| Crystal | Case | Theory | Remark | Result |
|---|---|---|---|---|
| methylated amorphous SiO$_{2}$ with 2.8 Si-CH$_{3}$/nm² and 1.4 OH/nm² (model of SiOCH) | reaction O-H* + Ru(tmm)(CO)3 → O-Ru(CO)3(tmm·H)* (Ru(tmm)(CO)3 = tricarbonyl(trimethylenemethane)ruthenium) at a full inhibitor layer of butyl(dimethylamino)dimethylsilane (bound by SiMe2(nBu)(NMe2) + H* → SiC6H15* + C2H7N; 0.7 per nm²), 1.45 nm² cell, gas at 10 Pa | transition-state theory on ωB97M-V//r²SCAN+rVV10 | not checked against measurements; a higher saddle may lie on the way; an unconfirmed saddle; one patch of a glass that a learned potential made; the product can fall back, so it assumes a further step that takes 1 s; the slab may have a lower form; with estimated vibrations | log10 of the net rate per site in s⁻¹ at 150 °C, ignoring competing reactions -14.6; log10 of the net rate per site in s⁻¹ at 250 °C, ignoring competing reactions -14.2; log10 of the net rate per site in s⁻¹ at 350 °C, ignoring competing reactions -14.1 |
| amorphous Si$_{3}$N$_{4}$ film surface with NH$_{2}$ and NH site densities of 4.3 and 4.3 nm⁻², respectively | reaction N-H* + WF6 → N-WF5* + HF at a full inhibitor layer of acetylacetone (enol) (bound by Hacac + NH2* → C5H7O2* + NH3; 3.4 per nm²), 1.16 nm² cell, gas at 10 Pa | transition-state theory on optB88-vdW//r²SCAN+rVV10 | not checked against measurements; a structure isn't fully relaxed; from a constrained structure, not a true saddle; its edge-sharing tetrahedra may be unusually reactive; one patch of a glass that a learned potential made; the final products' energy is unknown; the slab has a lower form; with estimated vibrations | log10 of the net rate per site in s⁻¹ at 250 °C, ignoring competing reactions -31.5; log10 of the net rate per site in s⁻¹ at 400 °C, ignoring competing reactions -24.3; log10 of the net rate per site in s⁻¹ at 550 °C, ignoring competing reactions -19.6 |
| clean Ru(0001) | reaction C2H5O* + H2 → EtOH + H* at a full inhibitor layer of ethanol (bound by EtOH → C2H5O* + ½ H2; 5.7 per nm²), 1.57 nm² cell, gas at 10 Pa | transition-state theory on r²SCAN+rVV10 | this method missed its lab check on layers' densities and losses; a barrierless path may exist; a higher saddle may lie on the way; includes a rearrangement of the surface; the adsorbed molecule has a nearly broken bond; the loss may only thin the layer | log10 of the net rate per site in s⁻¹ at 150 °C, ignoring competing reactions -0.9; log10 of the net rate per site in s⁻¹ at 250 °C, ignoring competing reactions 1.7; log10 of the net rate per site in s⁻¹ at 350 °C, ignoring competing reactions 3.0; log10 of the net rate per site in s⁻¹ at 450 °C, ignoring competing reactions 3.1 |